DFT results

CoSnF₆ [R-3, No. 148]
functional: r²SCAN
E_form: -2.56 eV per atom

PtAsO2F6 [Cmmm]
functional: SevenNet-0 (machine-learned potential)
remark: doubtful: it includes the strain energy of another functional's geometry
E_form: -1.04 eV per atom

ZrTi5O2 [Imm2]
functional: HSE
remark: doubtful: the cells may differ in a second way, such as a distortion that only some of them made, so their differences needn't come from the stated change
E_form: -1.47 eV per atom

CrAlH₆ [R-3, No. 148]
functional: GGA-PBEsol
E_form: 0.13 eV per atom